{"formula": "Si", "case": "(C_Si + N_Si) complex, charge 0, C3v symmetry, atom: the defect's N, with 3 Si as neighbours", "xc": "r²SCAN", "largest eigenvalue of the on-site force-constant matrix (all other atoms held fixed) [eV/Å²]": 19.4, "on-site force constant along the intermediate principal axis (all other atoms fixed) [eV/Å²]": 19.1, "smallest eigenvalue of the on-site force-constant matrix with all other atoms held fixed [eV/Å²]": 5.89}
{"formula": "4H-SiC", "sg": "P63mc", "case": "F on C's site next to N on C's site, 4H polytype, charge 0, C1 symmetry, atom: the defect's N, with 3 Si as neighbours", "xc": "r²SCAN", "largest eigenvalue of the on-site force-constant matrix (all other atoms held fixed) [eV/Å²]": 34.0, "on-site force constant along the intermediate principal axis (all other atoms fixed) [eV/Å²]": 26.4, "smallest eigenvalue of the on-site force-constant matrix with all other atoms held fixed [eV/Å²]": 13.2}
{"formula": "alpha-quartz SiO2", "sg": "P3_221, trigonal", "case": "(Zr_Si + O_i) complex, charge 0, C1 symmetry, atom: the defect's O, with 1 O and 1 Zr as neighbours", "xc": "r²SCAN", "largest eigenvalue of the on-site force-constant matrix (all other atoms held fixed) [eV/Å²]": 25.0, "on-site force constant along the intermediate principal axis (all other atoms fixed) [eV/Å²]": 16.0, "smallest eigenvalue of the on-site force-constant matrix with all other atoms held fixed [eV/Å²]": 1.48}
{"formula": "α-Al2O3", "sg": "R-3c", "case": "N on O's site next to a vacancy of O, charge +1, C1 symmetry, atom: the defect's N, with 4 Al as neighbours", "xc": "r²SCAN", "largest eigenvalue of the on-site force-constant matrix (all other atoms held fixed) [eV/Å²]": 37.1, "on-site force constant along the intermediate principal axis (all other atoms fixed) [eV/Å²]": 24.5, "smallest eigenvalue of the on-site force-constant matrix with all other atoms held fixed [eV/Å²]": 14.9}
{"formula": "m-ZrO2", "case": "(F_O + Si_Zr) complex, charge -1, at a 4-fold site of O, C1 symmetry, atom: the defect's Si, with 3 O as neighbours", "xc": "r²SCAN", "largest eigenvalue of the on-site force-constant matrix (all other atoms held fixed) [eV/Å²]": 20.7, "on-site force constant along the intermediate principal axis (all other atoms fixed) [eV/Å²]": 18.4, "smallest eigenvalue of the on-site force-constant matrix with all other atoms held fixed [eV/Å²]": 14.7}
{"formula": "Si2N2O", "sg": "Cmc2_1, orthorhombic", "case": "(N_O + N_O) complex, charge +2, C1 but nearly Cs symmetry, atom: the other of the defect's two N, with 1 N and 2 Si as neighbours", "xc": "r²SCAN", "largest eigenvalue of the on-site force-constant matrix (all other atoms held fixed) [eV/Å²]": 54.0, "on-site force constant along the intermediate principal axis (all other atoms fixed) [eV/Å²]": 27.9, "smallest eigenvalue of the on-site force-constant matrix with all other atoms held fixed [eV/Å²]": 10.9}
{"formula": "monoclinic HfO2", "sg": "P2_1/c, monoclinic", "case": "(Ti_Hf + N_i) complex, charge +3, C1 symmetry, atom: the defect's N, with 3 O, 1 Ti and 2 Hf as neighbours", "xc": "r²SCAN", "remark": "the structure may be metastable in r2SCAN", "largest eigenvalue of the on-site force-constant matrix (all other atoms held fixed) [eV/Å²]": 39.5, "on-site force constant along the intermediate principal axis (all other atoms fixed) [eV/Å²]": 26.8, "smallest eigenvalue of the on-site force-constant matrix with all other atoms held fixed [eV/Å²]": 22.0}
{"formula": "Ge", "case": "O_Ge defect, at the measured lattice, charge 0, C2v symmetry, atom: the defect's O, with 2 Ge as neighbours", "xc": "r²SCAN", "remark": "a nearby empty level may soften the modes too much", "largest eigenvalue of the on-site force-constant matrix (all other atoms held fixed) [eV/Å²]": 21.1, "on-site force constant along the intermediate principal axis (all other atoms fixed) [eV/Å²]": 3.38, "smallest eigenvalue of the on-site force-constant matrix with all other atoms held fixed [eV/Å²]": 0.82}
{"formula": "ordered Hf0.5Zr0.5O2", "sg": "Pc, monoclinic", "case": "(Sr_Hf + H_i) complex, polar orthorhombic phase, Hf and Zr in alternate (001) planes, charge -3, C1 symmetry, atom: the defect's H, with 1 Zr, 1 Hf, 4 O and 1 Sr as neighbours", "xc": "r²SCAN", "largest eigenvalue of the on-site force-constant matrix (all other atoms held fixed) [eV/Å²]": 7.90, "on-site force constant along the intermediate principal axis (all other atoms fixed) [eV/Å²]": 5.56, "smallest eigenvalue of the on-site force-constant matrix with all other atoms held fixed [eV/Å²]": 4.46, "ΔZPE (H − D, harmonic approximation) [meV]": 68}
{"formula": "beta-Si3N4", "case": "(B_Si + Si_N) complex, charge +2, C1 symmetry, atom: the defect's B, with 3 N and 1 Si as neighbours", "xc": "r²SCAN", "largest eigenvalue of the on-site force-constant matrix (all other atoms held fixed) [eV/Å²]": 43.4, "on-site force constant along the intermediate principal axis (all other atoms fixed) [eV/Å²]": 27.7, "smallest eigenvalue of the on-site force-constant matrix with all other atoms held fixed [eV/Å²]": 13.8}
{"formula": "monoclinic Ga2O3", "case": "(C_O + V_O) complex, charge +2, at a 3-fold site of O and a 4-fold site of O, C1 symmetry, atom: the defect's C, with 1 O and 3 Ga as neighbours", "xc": "r²SCAN", "remark": "the structure may be metastable in r2SCAN", "largest eigenvalue of the on-site force-constant matrix (all other atoms held fixed) [eV/Å²]": 27.5, "on-site force constant along the intermediate principal axis (all other atoms fixed) [eV/Å²]": 20.1, "smallest eigenvalue of the on-site force-constant matrix with all other atoms held fixed [eV/Å²]": 15.0}
{"formula": "cubic In2O3", "case": "(N_O + H_i) complex, charge 0, C1 symmetry, atom: the defect's H, with 1 N as neighbours", "xc": "r²SCAN", "largest eigenvalue of the on-site force-constant matrix (all other atoms held fixed) [eV/Å²]": 38.5, "on-site force constant along the intermediate principal axis (all other atoms fixed) [eV/Å²]": 3.74, "smallest eigenvalue of the on-site force-constant matrix with all other atoms held fixed [eV/Å²]": 2.26, "ΔZPE (H − D, harmonic approximation) [meV]": 89}
{"formula": "GaN", "case": "(Mn_Ga + H_i) complex, charge 0, C3v symmetry, atom: the defect's H, with 1 N and 1 Mn as neighbours", "xc": "r²SCAN", "largest eigenvalue of the on-site force-constant matrix (all other atoms held fixed) [eV/Å²]": 40.4, "on-site force constant along the intermediate principal axis (all other atoms fixed) [eV/Å²]": 1.68, "smallest eigenvalue of the on-site force-constant matrix with all other atoms held fixed [eV/Å²]": 1.68, "ΔZPE (H − D, harmonic approximation) [meV]": 82}